Calculated properties

clean TiN(100), reaction HfCl4 → HfCl3* + Cl* at a full inhibitor layer of trimethoxy(propyl)silane (bound by Si(nPr)(OMe)3 → SiC5H13O2* + CH3O*; 1.7 per nm²), 1.78 nm² supercell, gas pressure 10 Pa
functional: transition-state theory on optB88-vdW//r²SCAN+rVV10
remark: not checked against measurements; from a constrained structure, not a true saddle; with estimated vibrations
log10(k_rev/s⁻¹) at 250 °C: 3.7
log10 of the reactive sticking coefficient at 250 °C: 0.0

clean (110) facet of W, reaction [C5H14NSi]* + SiH2I2 → I* + [C5H14NSi]SiH2I* at a full inhibitor layer of (dimethylamino)trimethylsilane (bound by SiMe3(NMe2) → SiC5H14N* + ½ H2; 2.0 per nm²), 1.48 nm² supercell, gas pressure 10 Pa
functional: transition-state theory on optB88-vdW//r²SCAN+rVV10
remark: not checked against measurements; a product has no bond to the surface, and might desorb; other bonds change too; with estimated vibrations
log10(k_rev/s⁻¹) at 400 °C: -2.9

clean (111) facet of Cu, reaction Hf(NMe2)4 → C8H23HfN4* + H* (by C-H scission; Hf(NMe2)4 = tetrakis(dimethylamido)hafnium) at a full inhibitor layer of methanethiol (bound by MeSH → CH3S* + ½ H2; 6.1 per nm²), less one molecule per cell,, 1.48 nm² supercell, gas pressure 10 Pa
functional: transition-state theory on rev-vdW-DF2//r²SCAN+rVV10
remark: not checked against measurements; a product has no bond to the surface, and might desorb; the inhibitors move aside, over an unknown barrier; with estimated vibrations
log10(k_rev/s⁻¹) at 250 °C: 11.6

amorphous Al2O3 with 7.2 OH per nm², reaction [C5H7O2]* + HfCl4 → Cl* + [C5H7O2]HfCl3* at a full inhibitor layer of acetylacetone (enol) (bound by Hacac + OH* → C5H7O2* + H2O; 3.6 per nm²), 1.11 nm² cell, gas at 10 Pa
functional: transition-state theory on ωB97M-V//r²SCAN+rVV10
remark: not checked against measurements; a product has no bond to the surface, and might desorb; an unconfirmed saddle; one patch of a glass that a learned potential made; the slab has a lower form; with estimated vibrations
log10(k_rev/s⁻¹) at 250 °C: -1.8

amorphous SiO2 with 4.1 OH per nm², reaction O-H* + Ru(PhEt)(Et-chd) → O-Ru(PhEt)(Et-chd·H)* (Ru(PhEt)(Et-chd) = (1-ethyl-1,4-cyclohexadiene)(ethylbenzene)ruthenium), 1.45 nm² cell, gas at 10 Pa
functional: transition-state theory on ωB97M-V//r²SCAN+rVV10
remark: r2SCAN+rVV10 missed its lab check on sticking probabilities; a higher saddle may lie on the way; a lower path may exist; an approximate top, which may be no true saddle; one patch of a glass that a learned potential made; the slab has a lower form
log10(k_rev/s⁻¹) at 250 °C: 8.2

bare Ru(0001), reaction SiH3(NiPr2) → SiH2(NiPr2)* + H* (SiH3(NiPr2) = (diisopropylamino)silane) at a full inhibitor layer of butanethiol (bound by BuSH → C4H9S* + ½ H2; 5.7 per nm²), less one molecule per cell,, 1.57 nm² cell, gas at 10 Pa
functional: transition-state theory on optB88-vdW//r²SCAN+rVV10
remark: not checked against measurements; from a constrained structure, not a true saddle; other bonds change too; the top may be a constrained point on the way into the layer; with estimated vibrations
log10(k_rev/s⁻¹) at 250 °C: 1.5

hydroxylated m-ZrO2(-111) with 4.5 bridging OH/nm², reaction O-H* + MoCp2H2 → O-MoH2(C5H5)* + CpH (MoCp2H2 = bis(cyclopentadienyl)dihydridomolybdenum), 1.33 nm² supercell, gas pressure 10 Pa
functional: transition-state theory on optB88-vdW//r²SCAN+rVV10
remark: r2SCAN+rVV10 missed its lab check on sticking probabilities
log10(k_rev/s⁻¹) at 250 °C: 6.4
log10 of the reactive sticking coefficient at 250 °C: -9.0

a-HfO2 with an OH site density of 6.7 sites/nm², reaction [C4H9O3P]H* + Hf(OtBu)4 → [C4H9O3P]Hf(OtBu)3* + tBuOH (Hf(OtBu)4 = tetrakis(tert-butoxo)hafnium) at a full inhibitor layer of butylphosphonic acid (bound by BuPO3H2 + OH* → PC4H10O3* + H2O; 3.3 per nm²), less one molecule per cell,, 1.19 nm² supercell, gas pressure 10 Pa
functional: transition-state theory on optB88-vdW//r²SCAN+rVV10
remark: not checked against measurements; one patch of a glass that a learned potential made; other bonds change too; with estimated vibrations
log10(k_rev/s⁻¹) at 250 °C: 7.3
activation energy from the local Arrhenius slope for gaseous product desorption at 250 °C: 0.88 eV
base-10 logarithm of the product desorption rate constant in s⁻¹ at 250 °C: 10.6

Cu2O(100) with 5.6 bridging OH/nm² (model of native copper oxide), reaction O-H* + AlMe2(OiPr) → O-AlMe2* + iPrOH (AlMe2(OiPr) = isopropoxodimethylaluminium), 1.43 nm² supercell, gas pressure 10 Pa
functional: transition-state theory on HSE06-D3(BJ)//r²SCAN+rVV10
remark: r2SCAN+rVV10 missed its lab check on sticking probabilities
log10(k_rev/s⁻¹) at 250 °C: 6.8
log10 of the reactive sticking coefficient at 250 °C: 0.0

amorphous Si3N4 film surface with NH2 and NH site densities of 4.3 and 4.3 nm⁻², respectively, reaction N-H* + Hf(OiPr)4 → N-Hf(OiPr)3* + iPrOH (Hf(OiPr)4 = tetraisopropoxohafnium) at a full inhibitor layer of acetic acid (bound by AcOH + NH2* → C2H3O2* + NH3; 4.3 per nm²), less one molecule per cell,, 1.16 nm² supercell, gas pressure 10 Pa
functional: transition-state theory on HSE06-D3(BJ)//r²SCAN+rVV10
remark: not checked against measurements; its edge-sharing tetrahedra may be unusually reactive; one patch of a glass that a learned potential made; the slab has a lower form; with estimated vibrations
log10(k_rev/s⁻¹) at 250 °C: 9.5
log10 of the reactive sticking coefficient at 250 °C: -9.7

clean (110) facet of Mo, reaction HfCpCl3 → C5H4Cl3Hf* + H* (by C-H scission; HfCpCl3 = trichloro(cyclopentadienyl)hafnium), 1.12 nm² supercell, gas pressure 10 Pa
functional: transition-state theory on optB88-vdW//r²SCAN+rVV10
remark: r2SCAN+rVV10 missed its lab check on sticking probabilities; a lower path may exist; other bonds change too; with estimated vibrations
log10(k_rev/s⁻¹) at 250 °C: 5.8
log10 of the reactive sticking coefficient at 250 °C: 0.0

a-TiO2 with an OH site density of 4.1 sites/nm², reaction [C2H3O2]* + Hf(NMe2)4 → NMe2* + [C2H3O2]Hf(NMe2)3* (Hf(NMe2)4 = tetrakis(dimethylamido)hafnium) at a full inhibitor layer of acetic acid (bound by AcOH + OH* → C2H3O2* + H2O; 4.1 per nm²), 1.46 nm² supercell, gas pressure 10 Pa
functional: transition-state theory on rev-vdW-DF2//r²SCAN+rVV10
remark: not checked against measurements; a higher saddle may lie on the way; an unconfirmed saddle; in the adsorbed product the ligand only bridges to the surface; one patch of a glass that a learned potential made; with estimated vibrations
log10(k_rev/s⁻¹) at 250 °C: 9.5

amorphous Ta2O5 with 4.7 OH per nm², reaction O-H* + MoOF4 → O-MoOF3* + HF, 1.27 nm² cell, gas at 10 Pa
functional: transition-state theory on ωB97M-V//r²SCAN+rVV10
remark: r2SCAN+rVV10 missed its lab check on sticking probabilities; a lower path may exist; a proton moves first, over the path's highest saddle; one patch of a glass that a learned potential made; the slab has a lower form; with estimated vibrations
log10(k_rev/s⁻¹) at 250 °C: 7.1
log10 of the reactive sticking coefficient at 250 °C: 0.0